Computed values

Task: estimate the HSE06 result for a nitrogen–lithium defect pair (N(O)–Liᵢ) in m-HfO₂ (charge -1, spin 1/2, on the O site with 4 Hf at a mean 2.20 Å, about C1 symmetry, nucleus: Li with 3 O at 1.81 to 2.03 Å, 1 N at 2.04 Å and 6 Hf at 2.51 to 2.81 Å, part of the defect, 2.8 Å from the atom with the most spin) (remark: this charge is never the stable one).
Answer: principal ⁷Li hyperfine value (smallest in size) 39.9 MHz, principal ⁷Li hyperfine value (middle in size) 40.5 MHz and principal ⁷Li hyperfine value (largest in size) 50.3 MHz